We ran RPBE on r2SCAN geometries on the recoil ejection of In from the surface of rearranged form of amorphous InGaZnO4 with OH (kick along the outward normal to the In atom, which has 6 In-O bonds to the surface and lies 2.19 Å below the highest atom, 1.16 nm² cell at 0 K) (remark: not checked against measurements; a learned potential made the glass) and found that its unrelaxed removal energy of neutral In (all atoms fixed) is 10.17 eV.